Calculated properties

According to r2SCAN+rVV10, a surface O atom (bonded to 2 Hf, and to Mo of the adsorbate; 0.2 Å above the adsorbate-free surface's top heavy atom) beside intact adsorbed MoO2Cl2 on clean (1̄11) face of HfO₂ in the monoclinic phase (adsorbed at an areal density of 0.76/nm²) has a shortest bond length O-Hf of 2.20 Å, a longest bond length O-Hf of 2.39 Å and a bond length O-Mo (to the adsorbate) of 1.86 Å.